First-principles data

1. Al(CH$_{3}$)$_{2}$Cl on the Al/Rh-terminated (110) surface of RhAl at an initial Cl coverage of 5.9 atoms nm⁻², 1.01 nm² cell: rev-vdW-DF2 (remark: the layer rearranges into a higher form than its reference, and a lower one may exist; an adsorbed state may be short-lived) d$_{min}$(Al–Rh), adsorbate Al to surface Rh 2.56 angstrom, nearest-neighbour distance from adsorbate Al to surface Al 2.88 angstrom, d$_{min}$(C–Rh), adsorbate C to surface Rh 2.29 angstrom, d$_{min}$(Cl–Al), adsorbate Cl to surface Al 2.43 angstrom, largest Al-C bond length inside the adsorbate 2.15 angstrom, internal Al-Cl bond length of the adsorbate 2.31 angstrom